We ran DFT-PBEsol on the Ni₂WTiSi₂(010) surface (space group P2₁/m) (9.0 Å thick film) and found that its E_surf is 2.86 J m⁻².
We ran WC on the BaSI(010) surface (space group C2/m) (9.5 Å thick film) and found that its ionization potential is 4.23 eV.
We ran DFT-PBEsol on RuSr₃NaO₆ (space group R-3c) (remark: not the ground state) and found that its maximum spin magnetic moment on a single atom is 1.622 μB.
We ran r2SCAN+rVV10 on neutral O at an interstitial site in Al₁₁PdLa (space group P-1) (26-atom supercell, referenced to the pure elements) and found that its formation energy E_f is -4.21 eV.
We ran DFT-PBEsol on the Hf₃P(110) surface (space group I-4) (15.0 Å thick film) and found that its average DOS within approximately ±0.2 eV of the Fermi level is 0.809 states/eV per atom.
When a Hg substitutional on In (6-fold site) in InSr₂ (space group P31m) (1-in-9 replacement) is calculated with DFT-r2SCAN, the substitutional energy is 0.03 eV.
When Pd₄Mn (space group I4/m) is calculated with DFT-PBEsol (remark: not the ground state), the heat of formation is -0.13 eV atom⁻¹.
When AlGaPt₂Sr (space group I-4m2) is calculated with DFT-r2SCAN, the average DOS within approximately ±0.2 eV of the Fermi level is 0.439 states/eV per atom.
When a Zn substitutional on Au (4-fold site) in Au₃BaGe (space group C2/m) (1-in-18 replacement) is calculated with DFT-PBEsol, the substitutional energy is 0.25 eV.
We ran DFT-r2SCAN on Mo₄W₅Ta (space group P4/mmm) and found that its V/N is 16.0 A^3/atom.
When the (100) surface plane of triiron aluminide (Fe₃Al) (space group I4/mmm) (4.0 Å thick film) is calculated with PBEsol+SOC, the net spin moment is 1.67 Bohr magnetons per atom.
When Zr₂Ge (space group P4/nmm) is calculated with DFT-PBEsol (remark: without LO-TO splitting), the maximum zone-center phonon frequency (no LO-TO splitting) is 253 cm^-1.
We ran DD-r2SCANH on a neutral O monovacancy (site 3 of 3) in barium metavanadate (BaV₂O₆) (space group C2/m) (supercell of 27 atoms) (remark: doubtful) and found that its calculated max. energy gap near EF is 2.829 eV.
When FeVF₆ (space group R-3) is calculated with DFT-HSE06, the calculated max. energy gap near EF is 2.549 eV, the calculated energy gap between occupied and unoccupied states is 2.295 eV and the maximum spin magnetic moment on a single atom is 4.279 μB.
We ran DFT-HSE06 on an In substitutional on Ga (site 3 of 3) in AlGa₅N₅As (space group P3) (dopant: In, 6.67%) and found that its calculated max. energy gap near EF is 2.308 eV and its calculated energy gap between occupied and unoccupied states is 2.308 eV.
We ran r2SCAN+D4 on Cs5CuBi2 (space group R-3m) and found that its calculated max. energy gap near EF is 0.900 eV and its calculated energy gap between occupied and unoccupied states is 0.900 eV.
We ran DFT-r2SCAN on a neutral W vacancy (site 1 of 3) in W3MoO8 (space group Cm) (36-atom cell) and found that its average DOS within approximately ±0.4 eV of the Fermi level is 0.240 states/eV per atom.
When Ta3Mo3C4 (space group P4mm) is calculated with DFT-HSE06 (remark: doubtful: it includes the strain energy of another functional's geometry), the heat of formation is -0.36 eV atom⁻¹.
We ran SevenNet-l3i5 (machine-learned potential) on the Ga₄InSb₅(100) surface (space group Imm2) (8.8 Å thick film) and found that its E_surf is 0.35 J m⁻².
We ran DFT (LDA) on a (100)-cut slab of In₂Pd₄Ca (film thickness ~8 Å, plane indexed on the ordered lattice, Pb replacing the outermost In atoms) and found that its work function φ is 4.34 eV.
When a neutral Sn-on-Ti antisite defect (next to 4 S and 2 Se) in a sheet of SnTiS₃Se (36-atom supercell, referenced to the pure elements) is calculated with r2SCAN+rVV10 (remark: doubtful: it includes the strain energy of another functional's geometry), the formation energy E_f is 3.06 eV.
When PtTaS₂Se₂ (space group Cm) is calculated with rev-vdW-DF2, the calculated E_gap is 0.00 eV.
When the InNiMg(010) surface (space group Pnma) (10.7 Å thick film) is calculated with DFT-r2SCAN, the work function φ is 4.00 eV.
When the MnW₄(100) surface (space group I4/m) (3.4 Å thick film) is calculated with DFT-PBEsol, the net spin moment is 0.50 Bohr magnetons per atom.
We ran BEEF-vdW on the GaNiRuMg(110) surface (space group F-43m) (8.4 Å thick film) (remark: doubtful) and found that its average DOS within approximately ±0.2 eV of the Fermi level is 0.742 states/eV per atom.
We ran r2SCAN+D3(BJ) on an ultrathin sheet of Zr₄HfSe₁₀ (space group C2/m) (layer number N = 1) and found that its ionization potential is 5.96 eV.
When wurtzite BeO (space group P63mc) is calculated with DFT-HSE06, the calculated max. energy gap near EF is 9.627 eV and the calculated energy gap between occupied and unoccupied states is 9.627 eV. As measured, it has a band gap of 10.5 eV (wurtzite, approximate value).
When the (110) surface of DyCd (space group Pm-3m) (10.5 Å film) is calculated with DFT-PBEsol (remark: doubtful), the average DOS within approximately ±0.2 eV of the Fermi level is 4.181 states/eV per atom.
We ran HSEsol on TaRuAu (space group I4mm) and found that its calculated lowest direct bandgap is 0.770 eV.
When the IrMnCaGe₂(100) surface (space group I-4m2) (4.0 Å thick film) is calculated with DFT (LDA), the work function φ is 3.56 eV.
When the Ni₂PtZr₂(100) surface (space group P4/mbm) (3.4 Å thick film) is calculated with DFT-PBEsol, the work function φ is 4.13 eV.
When K₃H₂Cl (space group P-3m1) is calculated with DFT-r2SCAN, the V/N is 25.8 A^3/atom.